Cu2Mg10Zn13Te24 [Pm]
functional: r2SCAN meta-GGA
bulk modulus B: 44 GPa